Simulation summary

DD-RSH-CAM run on BrCl5GeKTl (Imm2, #44) finished: calculated minimum direct band gap = 4.252 eV
SCAN run on Pt2S4Se2Zr (Cm, #8) (remark: doubtful: the cells may differ in a second way, such as a distortion that only some of them made, so their differences needn't come from the stated change) finished: orientationally averaged effective hole mass (harmonic average) = 1.664 mₑ
PET-OMAD-S (machine-learned potential) run on ordered Zr0.5Ti0.5GeSi (C2/m, #12) (remark: without LO-TO splitting) finished: highest optical phonon frequency at Γ = 287 cm^-1
r²SCAN run on CsCaP (P4/nmm), at 4 GPa finished: static dielectric constant = 10
r²SCAN run on In4AlN5 (R3m), -3% uniaxial strain along [1-100] finished: E_strain = 6.707 meV atom⁻¹, axial stress under uniaxial loading (tensile positive) = -4.761 GPa
r²SCAN run on Ca-Al-In compound CaAlIn (I4/mmm, #139) finished: mean density of states in a window of roughly ±0.2 eV centred on EF = 0.464 states/eV per atom, Drude ħω_p (rms average over x, y and z) = 4.767 eV, basal-plane Drude plasma energy ħω_p = 5.208 eV, c-axis Drude plasma frequency = 3.731 eV, orientation-averaged ρλ product = 16.34 10⁻¹⁶ Ω m², ρλ figure of merit for basal-plane transport = 13.96 10⁻¹⁶ Ω m²
PET-MAD-S 1.6 (machine-learned potential) run on Ca2ClFH4Rb2 (I4/mmm, #139) finished: volume = 20 Å³/atom
r²SCAN run on vanadium iron cobalt germanide (VFeCoGe) (F-43m, #216), lattice fixed to that of VFeCoSi finished: mean density of states in a window of roughly ±0.2 eV centred on EF = 0.304 states/eV per atom, ⟨vF⟩ = 2.306 10⁵ m/s, spin polarization near the Fermi level = 90.04 %, largest local magnetic moment (spin contribution) = 1.203 Bohr magnetons
r²SCAN run on Mo-Rh-Cu compound MoRhCu (Imm2, #44) finished: volume = 14 Å³/atom
GGA-PBEsol run on LuScGa4S8 (C2/m) (remark: without LO-TO splitting) finished: highest optical phonon frequency at Γ = 337 cm^-1
r²SCAN run on Ga7P6Sb (R3m) finished: ΔEf = -0.4 eV atom⁻¹
r²SCAN+D4 run on ordered Mg0.75Hg0.25Te (P-43m, #215) finished: calculated Eg = 1.6 eV
PET-OMAD-S (machine-learned potential) run on ordered Ge0.5Si0.5SSe (C2, #5) finished: B0 = 19 GPa
MACE-MPA-0 (machine-learned potential) run on ordered In1.5Ga0.5BAs3 (P3m1, #156) finished: volume = 23 Å³/atom
LAK run on MgTiRhGa (F-43m) (remark: doubtful) finished: orientationally averaged effective hole mass (harmonic average) = 0.879 mₑ
HSE run on ordered Sc3Ta0.5Nb0.5O (Fm-3m, #225) finished: volume = 17 Å³/atom
r²SCAN run on bct Si (I4/mmm), at 2 GPa finished: lowest ω_opt(Γ) (< 0 if imaginary) = 151.5 cm^-1
GGA-PBEsol run on ordered AlP0.4As0.6 (I-4m2, #119), -1% biaxial strain parallel to (110) finished: E_strain = 1.597 meV atom⁻¹, mean biaxial stress (tension positive) = -1.183 GPa
PET-OMat-S (machine-learned potential) run on V-Ni compound V5Ni (P2/m, #10) finished: G_VRH = 48.72 GPa, modulus of elasticity (Hill average) = 134.2 GPa, νH = 0.377, longitudinal sound velocity vl (polycrystalline) = 6.069 km/s, polycrystalline transverse sound velocity = 2.698 km/s, θD from the mean sound velocity = 385.9 K
r²SCAN+D3(BJ)-ATM run on CuGaSe2 (I-42d), on the lattice of CuInSe2 (remark: doubtful: the gap is so narrow that the bands may be crossed or inverted) finished: calculated minimum direct band gap = 0.137 eV [experiment: unstrained CuGaSe2 (chalcopyrite, I-42d): band gap = 1.7 eV]
HSE run on ordered LiCl0.75Br0.25 (Pm-3m, #221) finished: calculated minimum direct band gap = 7.297 eV
MACE-MPA-0 (machine-learned potential) run on Ag2I4S (I4/m, #87) (remark: doubtful: it relaxed to a cell whose proportions differ from the given one's by over 8%) finished: G_VRH = 4.70 GPa, modulus of elasticity (Hill average) = 11.39 GPa, C11 = 11.95 GPa, C12 = -0.62 GPa, C13 = 6.31 GPa, C33 = 19.66 GPa
GGA-PBEsol run on Ag2CdPbS2Se2 (Fmm2, #42) finished: ΔEf = -0.2 eV atom⁻¹
vdW-DF3-opt2 run on ordered Rb0.5K0.5O3 (C2/m, #12) finished: volume = 17 Å³/atom